Simulation summary

Compound & Symmetry & Case & Theory & Remark & Result \\
\hline
otherwise clean GaAs(110) & - & reaction Al(CH3)2* → AlCH3* + CH3(g) (desorption of a radical) at a surface As atom, 1.35 nm² cell & r²SCAN+rVV10 & - & Al-C bond length before breaking 1.95 Å \\
lone Cl adatom on W-terminated WC(0001) with nothing else adsorbed & - & - & r²SCAN+rVV10 & not checked against measurements & energy of adsorption from the free atom (negative for stable adsorption) -4.815 eV \\
hydrogen interstitial defect in a-Ga-Zn-O, Ga/Zn = 2/1 & - & - & HSE06 + transition-state theory with r²SCAN prefactors & a learned potential made the glass; the activation energy is too high, to judge by measurements & σ$_{Ea}$ of the defect diffusion coefficient over samples, charge +1, 100 to 400 °C 0.15 eV \\
polar o-phase (Pca21) Hf$_{0.5}$Zr$_{0.5}$O$_2$ (010) film with 6 layers of metal ions and vacuum on both sides & - & polar axis c, Hf and Zr in alternate planes, 2×1 cell, bare, doped with 1 Ti for Hf per 53 Å² cell, dopants in the outermost cation layer & r²SCAN+rVV10 & not checked against measurements; the k-mesh can miss a band edge & ionization energy of the surface near the dopants 7.90 eV; IP (far surface) 8.07 eV; χ (dopant-side surface) 3.90 eV; electron affinity of the far surface 4.08 eV; calculated energy gap (counting any surface states) 4.00 eV \\
non-crystalline In–Ga–Zn oxide with [In]:[Ga]:[Zn] = 1:1:4 & - & O atom (neighbours Zn at 1.92 Å (which has 4 O), Zn at 1.97 Å (4 O), Zn at 2.03 Å (3 O), Zn at 2.04 Å (4 O); 3.44 Å from the defect) at an O vacancy (charge 0; the missing O was bonded to 4 Zn; nearest metals Zn at 1.6 Å, Zn at 1.9 Å, Zn at 1.9 Å, Zn at 3.0 Å and In at 3.6 Å) & r2SCAN & not checked against measurements; a learned potential made the glass; with the core hole its sign may differ & O 1s XPS binding energy shift (initial-state approximation) referenced to the mean of all O sites in the defect-free film 0.29 eV; initial-state oxygen 1s core-electron binding energy minus that of the same atom without the defect 0.34 eV \\
non-crystalline In–Ga–Zn oxide with [In]:[Ga]:[Zn] = 1:1:2 & - & O atom (bonded to 1 In, 1 Ga and 2 Zn; 3.30 Å from the defect) at an O vacancy holding one H (charge +1; as H on metal; the missing O was bonded to 1 Ga and 3 Zn; nearest metals Zn at 1.8 Å, Zn at 1.8 Å, Zn at 2.2 Å, Ga at 2.7 Å and Zn at 3.3 Å) & r2SCAN & such values missed their lab check; a learned potential made the glass & ¹⁷O C_Q 2.87 MHz; EFG asymmetry parameter η 0.36 \\
monoclinic zirconium dioxide & P2$_1$/c & nearest-neighbor N$_\text{O}$–N$_\text{O}$ pair, q = +2, 3-coordinate O site, point group C1 & r2SCAN & the ground state's spin is unsure & N–N bond length at the defect 1.259 Å; total magnetic moment (spin contribution) 2 Bohr magnetons \\
In adsorbed on free-standing monolayer 1T-ZrSe$_2$ & - & - & dielectric-dependent range-separated hybrid r²SCAN & a shallow level, mostly set by the cell's size; depends on the cell's size; such values missed their lab check & charge-state transition level (+/0) referenced to the VBM 1.28 eV; charge-state transition level (+/0) under the CBM 0.54 eV; (+1/0) charge transition level relative to the vacuum level -5.22 eV \\
ordered Hf$_{0.5}$Zr$_{0.5}$O$_2$ & Pc & nearest-neighbor Si$_\text{Hf}$–La$_\text{Zr}$ pair, polar orthorhombic phase, Hf and Zr in alternate (001) planes, charge 0, spin 1/2, about C1 symmetry, nucleus: Si with 4 O at 1.66 to 1.70 Å, part of the defect, 2.81 Å from the atom with the most spin & HSE06 & a lower, rearranged state exists; the isotropic part lacks core polarization & isotropic part of the ²⁹Si hyperfine tensor 1.66 MHz; ²⁹Si anisotropic hyperfine parameter b (with A∥ = a + 2b) -0.41 MHz \\
a-InGaO (In:Ga = 1:1) & - & In atom (neighbours O at 2.06, 2.08, 2.09, 2.13 and 2.18 Å; nearest metal Ga at 3.00 Å; 5.25 Å from the defect) at an O vacancy holding one H (charge 0; as H on metal; the missing O was bonded to 1 In and 2 Ga; nearest metals Ga at 1.8 Å, In at 2.1 Å, Ga at 2.8 Å, In at 3.5 Å and Ga at 3.7 Å) & r2SCAN & a learned potential made the glass; it may ionize in a larger cell; this form is never the stable one in HSE06 & spin-up minus spin-down s-electron count in the atomic PAW sphere 0.003 electrons; p spin population ρ$_p$ inside the atom's PAW sphere 0.001 electrons; d spin density integrated over the atom's PAW sphere 0.001 electrons \\
titanium aluminum nitride (TiAlN$_2$) & I4$_1$/amd & Cd$_\text{Ti}$ defect, alloy with an ordered atomic arrangement & r2SCAN & - & Bader charge on Cd 1.11 e; local magnetic moment on Cd 0 Bohr magnetons; Ω$_{rel}$ 7.7 Å^3; d$_{min}$(Cd-N) 2.20 Å \\
alpha-quartz silicon dioxide & P3$_2$21 & nearest-neighbor Cu$_\text{i}$–C$_\text{O}$ pair, charge +2, spin 1/2, about C1 symmetry, nucleus: C with 2 Si at 1.84 to 1.85 Å and 1 Cu at 2.11 Å, part of the defect and with the most spin & r²SCAN on HSE06 geometries & may be spin-contaminated & Voronoi spin population of the atom 1.004 electrons \\